lead selenite (PbSeO3) (space group P2_1/m, No. 11) by LDA → computed band gap 2.6 eV; vs experiment: band gap 3.17 eV
hcp rhenium (space group P6_3/mmc, No. 194), substitutional iron dopant, on 1 of 36 sublattice sites by MACE-MPA-0 (machine-learned potential) → substitution energy 0.3 eV
SiCO4 (space group C2221), (110) surface, 9.0 Å film by SevenNet-0+D3(BJ) (machine-learned potential) → surface energy 0.1 J/m²
rock-salt calcium selenide (space group Fm-3m, No. 225), neutral selenium interstitial, supercell of 32 atoms, under selenium-rich conditions by GGA-PBEsol → formation energy 2.5 eV
CoNiSi2As2 (space group R3m, No. 160), (11-20) facet, t_film = 4.1 Å by GGA-PBE → surface energy 0.7 J/m²
Mn2VPO7 (space group Cm, No. 8) by PET-OMat-S (machine-learned potential) → volume 13 Å³ per atom
intermetallic Cu3Zn2 (space group Immm, No. 71), (001) facet, t_film = 6.7 Å by GGA-PBEsol → density of states within about 0.2 eV of the Fermi level 0.287 states/eV per atom
WMoRu6 (space group Amm2), neutral Ru-on-W antisite, under -4.5% of biaxial strain in the (11-20) plane, 32-atom cell by GGA-PBE → density of states within about 0.4 eV of the Fermi level 0.880 states/eV per atom
strontium calcium silicide SrCaSi (space group Pnma, No. 62), (001) facet, t_film = 9.0 Å by GGA-PBEsol → electron affinity 2.2 eV
intermetallic Au5CuSn6 (space group P-3m1, No. 164) by GGA-PBE (remark: without LO-TO splitting) → highest zone-center phonon 198 cm⁻¹
NaCl-type rubidium bromide, (110) facet, t_film = 7.4 Å by r2SCAN+D4 → ionization energy 5.6 eV
CsCl-type MgPd (space group Pm-3m), (110) surface, 4.5 Å film by GGA-PBE → surface energy 1.1 J/m²